Computed values

## Mn3B4 (#71), under biaxial strain of +1% in the (010) plane
DFT (PBEsol) results
maximum first-shell B–neighbour separation r_max: 1.756 Å
perpendicular strain ε_⊥ along the (010) normal: -0.595 %

## GaB3N4 (#44), at p = 4 GPa
r²SCAN+D3(BJ) results
maximum first-shell B–neighbour separation r_max: 1.578 Å
(V − V_0)/V_0: -8.292 %

## Cr6FeCoB4 (#38), under biaxial strain of +1.6% in the (001) plane
DFT (r2SCAN) results
maximum first-shell B–neighbour separation r_max: 2.196 Å
perpendicular strain ε_⊥ along the (001) normal: -1.006 %

## iron tetraboride (#58), under biaxial strain of +1.5% in the (001) plane
DFT (r2SCAN) results
maximum first-shell B–neighbour separation r_max: 2.139 Å
perpendicular strain ε_⊥ along the (001) normal: -0.912 %

## TaNiB (#63), at p = 4 GPa
DFT (r2SCAN) results
maximum first-shell B–neighbour separation r_max: 1.783 Å
(V − V_0)/V_0: -1.415 %

## Al3GaBP5 (#8), under uniaxial strain of +1% in the [001] direction
hybrid DFT (HSE06) results
maximum first-shell B–neighbour separation r_max: 2.153 Å
mean strain normal to the load axis: -0.299 %

## TaTiMn4B2 (#38)
DFT (PBEsol) results
maximum first-shell B–neighbour separation r_max: 2.518 Å

## Mn3FeB3C (Pm), +0.8% biaxial strain in the (001) plane
DFT (PBEsol) results
maximum first-shell B–neighbour separation r_max: 1.775 Å
perpendicular strain ε_⊥ along the (001) normal: -0.855 %